Calculations on CH3C(O)CHCCCH adsorbed on Rh(100) with rev-vdW-DF2 yield a shortest bond from adsorbate C to surface Rh of 2.06 Å, a shortest bond from adsorbate O to surface Rh of 2.02 Å, a longest C-C bond length within the adsorbate of 1.51 Å and a C-O bond length within the adsorbate of 1.33 Å.